Computed values

r2SCAN+rVV10//rev-vdW-DF2 gives adsorbed CH3NH2 on Ru(0001) (remark: the same calculation in rev-vdW-DF2 missed its lab check on binding energies) a harmonic free energy of adsorption at 10 Pa (200 °C) of -0.27 eV, a harmonic free energy of adsorption at 10 Pa (300 °C) of -0.03 eV and a harmonic free energy of adsorption at 10 Pa (400 °C) of 0.21 eV.